Simulation summary

We ran ωB97M-V/SMD//B3LYP-D4 on the aqueous oxidation of the Si-H bond of Si(GeH3)2(SiH3)-H (a cluster model of SiGe) by H2O2 (3 further explicit waters, etchant at 1 mol/L, an alternative to the lowest path found, one-step oxidation) (remark: this method missed its lab check; probably too high, as this functional overestimates saddles with a long O-O bond) and found that its activation free energy at 25 °C (largest rise from the reactants or any earlier minimum) is 178.5 kJ/mol.
We ran LC-ωPBE-D3(BJ)/SMD//B3LYP-D4 on the reaction Si(GeH3)F2-H + F⁻ (Si-H cleavage, aqueous, SiGe cluster model) (extra explicit waters: 3, etchant: 1 M, mechanism: associative) (remark: this method missed its lab check) and found that its activation free energy at 25 °C (largest rise from the reactants or any earlier minimum) is 82.0 kJ/mol and its log10(k_Eyring/s⁻¹) per bond at 25 °C with 1 mol/L etchant is -1.6.
When the aqueous cleavage of the Ge-O bond of Ge(OH)F2-OGe(OH)3 (a cluster model of GeO2) by HCl (3 further explicit waters, etchant at 1 mol/L, its parts already together, an alternative to the lowest path found, associative path) is calculated with ωB97M-V/SMD//B3LYP-D4 (remark: this method missed its lab check), the activation free energy at 25 °C (largest rise from the reactants or any earlier minimum) is 25.8 kJ/mol.
When rupture of the silicon–oxygen bond of the low-k organosilicate model compound Si(CH3)3-OSiH3 by the OH⁻ anion in an aqueous medium (extra explicit waters: 3, etchant: 1 M, mechanism: associative) is calculated with r2SCAN-D4/SMD//B3LYP-D4 (remark: this method missed its lab check), the activation free energy at 25 °C (largest rise from the reactants or any earlier minimum) is 70.6 kJ/mol and the log10(k_Eyring/s⁻¹) per bond at 25 °C with 1 mol/L etchant is 0.4.
We ran LC-ωPBE-D3(BJ)/SMD//B3LYP-D4 on the SiH(NH2)2–NHSiH3 + HF/H3O⁺ reaction in water (Si–N cleavage, cluster model of H-rich nitride or polysilazane) (associative alternative to the most favorable pathway found, 1 M etchant as a preformed complex, 3 added explicit waters) (remark: this method missed its lab check; ωB97M-V's Si-N barriers are far below those from measured etch rates) and found that its activation free energy at 25 °C (largest rise from the reactants or any earlier minimum) is 31.5 kJ/mol.
When the aqueous cleavage of the Si-Si bond of Si(OH)3-SiH3 (a cluster model of silicon) by water (helped by H3PO4) (3 further explicit waters, etchant at 1 mol/L, associative path) is calculated with r2SCAN-D4/SMD//B3LYP-D4 (remark: this method missed its lab check), the activation free energy at 25 °C (largest rise from the reactants or any earlier minimum) is 95.1 kJ/mol and the log10(k_Eyring/s⁻¹) per bond at 25 °C with 1 mol/L etchant is -3.9.
We ran r2SCAN-D4/SMD//B3LYP-D4 on the wet-etch step in which liquid water breaks the Si-C bond of SiF3-CH2CH2SiH3 (cluster model for SiC or SiCO) (extra explicit H2O: 3, medium: pure water, path: associative, not the lowest found) (remark: this method missed its lab check) and found that its activation free energy at 25 °C (largest rise from the reactants or any earlier minimum) is 128.9 kJ/mol.
When Si-O bond breaking (Ti silicate cluster: Si(OH)3-OTi(OH)3, etchant: H3PO4, solvent: water) (3 additional explicit water molecules, 1 M etchant, associative pathway, not the lowest path found) is calculated with PBE0-D3(BJ)/SMD//B3LYP-D4 (remark: this method missed its lab check; the metal has fewer neighbors than in many solids, so may react far more easily than its film; the metal may hold too few waters; forms with a further bridge, which can be much lower, were left out), the activation free energy at 25 °C (largest rise from the reactants or any earlier minimum) is 74.8 kJ/mol.
We ran r2SCAN-D4/SMD//B3LYP-D4 on Si-Si bond cleavage in Si(SiH3)2F-SiH3 (a cluster model of silicon) by OH⁻ in aqueous solution (3 additional explicit water molecules, 1 M etchant, associative pathway, not the lowest path found) (remark: this method missed its lab check) and found that its activation free energy at 25 °C (largest rise from the reactants or any earlier minimum) is 29.3 kJ/mol.
When the nucleophilic cleavage by F⁻ of the Si–N bond in the Si(NH2)2(OH)-NH2 cluster model of Si3N4 in aqueous media (extra explicit waters: 3, etchant: 1 M, mechanism: associative) is calculated with r2SCAN-D4/SMD//B3LYP-D4 (remark: this method missed its lab check; ωB97M-V's Si-N barriers are far below those from measured etch rates), the activation free energy at 25 °C (largest rise from the reactants or any earlier minimum) is 53.8 kJ/mol and the log10(k_Eyring/s⁻¹) per bond at 25 °C with 1 mol/L etchant is 3.4.
We ran LC-ωPBE-D3(BJ)/SMD//B3LYP-D4 on the aqueous cleavage of the Si-N bond of SiF3-N(SiH3)2 (a cluster model of silicon nitride) by H2SO4 (3 further explicit waters, etchant at 1 mol/L, its parts already together, an alternative to the lowest path found, associative path) (remark: this method missed its lab check; rough, as a constrained structure stands in for a saddle; ωB97M-V's Si-N barriers are far below those from measured etch rates) and found that its activation free energy at 25 °C (largest rise from the reactants or any earlier minimum) is 52.4 kJ/mol.
When aqueous-phase silicon–oxygen bond scission by H3PO4 in silicon oxynitride modeled as the Si(NH2)3-OSiH3 cluster (extra explicit waters: 3, etchant: 1 M, mechanism: associative) is calculated with ωB97M-V/C-PCM//B3LYP-D4 (remark: this method missed its lab check; probably overstates the barrier, as another protonated group would leave first), the ΔG‡ at 25 °C (maximum rise in G from the reactants or any prior on- or off-path minimum) is 109.2 kJ/mol and the log10(k_Eyring/s⁻¹) per bond at 25 °C with 1 mol/L etchant is -6.3.
When the cleavage of the Si–O bond by aqueous HF2⁻ in the Si(OH)F2-OSiH3 cluster model of SiO2 (extra explicit waters: 2, etchant: 1 M, mechanism: associative) is calculated with DLPNO-CCSD(T)/CBS//B3LYP-D4 plus ωB97M-V/SMD solvation (remark: this method missed its lab check), the activation free energy at 25 °C (largest rise from the reactants or any earlier minimum) is 47.3 kJ/mol and the log10(k_Eyring/s⁻¹) per bond at 25 °C with 1 mol/L etchant is 4.5.
When the aqueous cleavage of the Hf-N bond of Hf(OH)3-NHHf(OH)3 (a cluster model of the oxidised surface of a nitride of Hf) by H3PO4 (3 further explicit waters, etchant at 1 mol/L, a path on which the metal first binds the new group) is calculated with ωB97M-V/C-PCM//B3LYP-D4 (remark: this method missed its lab check; rough, as its top isn't a saddle; the metal has fewer neighbors than in many solids, so may react far more easily than its film; the metal may hold too few waters; ωB97M-V's barriers on metals are below measured ones; forms with a further bridge, which can be much lower, were left out), the activation free energy at 25 °C (largest rise from the reactants or any earlier minimum) is 71.9 kJ/mol and the log10(k_Eyring/s⁻¹) per bond at 25 °C with 1 mol/L etchant is 0.2.
We ran LC-ωPBE-D3(BJ)/SMD//B3LYP-D4 on the cleavage of the Si–H bond in the SiH(GeH3)F–H cluster model of SiGe by HF2⁻ in aqueous solution (extra explicit waters: 3, etchant: 1 M, mechanism: associative) (remark: this method missed its lab check) and found that its activation free energy at 25 °C (largest rise from the reactants or any earlier minimum) is 64.3 kJ/mol and its log10(k_Eyring/s⁻¹) per bond at 25 °C with 1 mol/L etchant is 1.5.
We ran ωB97M-V/C-PCM//B3LYP-D4 on the aqueous cleavage of the Si-N bond of Si(OH)2-NH in the ring Si(OH)2NH(SiH2NH) (a cluster model of silicon nitride) by acid hydrolysis with H3O⁺ (3 further explicit waters, etchant at 1 mol/L, associative path) (remark: this method missed its lab check; ωB97M-V's Si-N barriers are far below those from measured etch rates) and found that its activation free energy at 25 °C (largest rise from the reactants or any earlier minimum) is 8.8 kJ/mol and its log10(k_Eyring/s⁻¹) per bond at 25 °C with 1 mol/L etchant is 11.3.